ScMg4Se5(001) surface [I4/mmm, tetragonal], t_film = 13.7 Å by SOGGA → electron work function 3.0 eV
ScMnPt2 [I4/mmm], (100) surface, 8.2 Å film by r2SCAN → electron work function 4.1 eV
MoNbO4(100) surface [I-4m2, tetragonal], t_film = 6.0 Å by rMS-RPBEl → electron work function 3.7 eV
Au2YMg(10-10) surface [P6_3/mmc, hexagonal], t_film = 12.0 Å by r2SCAN → electron work function 3.6 eV
AlB2-type magnesium diboride(10-11) surface, t_film = 10.6 Å by PBEsol → electron work function 3.6 eV
ZnPt2LaSi(100) surface [P4/nmm, tetragonal], t_film = 4.2 Å by PBEsol → electron work function 3.5 eV
AuIrTi, thin (100)-oriented layer, slab thickness of about 13 Å, indexed in the ordered cell, Au atoms nearest the surface replaced with Pt by HSE06 → electron work function 4.7 eV
V2PdS2Se4 [C2/m, monoclinic], two-dimensional structure, thickness 1 layer by HSE06 (remark: doubtful) → electron work function 5.4 eV
Ti3Cu2Al4 [C2/m], (001) surface, 13.5 Å film by PBEsol → electron work function 4.2 eV
zirconium monochloride, neutral Cl-on-Zr antisite in a sheet, 36-site supercell by SOGGA (remark: doubtful) → electron work function 4.4 eV
Ti2PdSi2 [P4/mbm], (100) surface, 6.2 Å film by r2SCAN → electron work function 3.8 eV
SnGa2AuSr(100) surface [Imm2, orthorhombic], t_film = 8.7 Å by mBEEF → electron work function 4.0 eV
ZnVHf2(110) surface [P4/mmm, tetragonal], t_film = 6.9 Å by PBEsol (remark: doubtful) → electron work function 4.3 eV
Ir5Mo4Mg(110) surface [P4/mmm, tetragonal], t_film = 3.9 Å by HSE06 → electron work function 4.6 eV
VTe3 [P2_1/m, monoclinic], two-dimensional structure, thickness 1 layer by HSE06+D3(BJ) (remark: doubtful: this k-mesh is coarse for a metal) → electron work function 4.8 eV
Zn4Au3Mg(010) surface [C2/m, monoclinic], t_film = 7.3 Å by r2SCAN → electron work function 4.0 eV